{"formula": "Ga2B3As3Sb2", "sg": "Imm2", "xc": "SG4", "density of states within about 0.2 eV of the Fermi level [states/eV per atom]": 0.092}
{"formula": "TiTa2Mo", "sg": "Fm-3m", "xc": "HSE06", "density of states within about 0.2 eV of the Fermi level [states/eV per atom]": 1.143, "mean Fermi velocity [10⁵ m/s]": 5.681}
{"formula": "Sr2HfTiSe6", "sg": "P4mm", "case": "at 1 GPa", "xc": "WC", "density of states within about 0.2 eV of the Fermi level [states/eV per atom]": 0.189}
{"formula": "BaMgPb", "sg": "P4/nmm", "xc": "N12", "density of states within about 0.2 eV of the Fermi level [states/eV per atom]": 0.394, "shear modulus (Hill average) [GPa]": 17.10, "Young's modulus (Hill average) [GPa]": 42.39, "elastic constant C11 [GPa]": 59.52, "elastic constant C12 [GPa]": 10.98, "elastic constant C13 [GPa]": 16.62}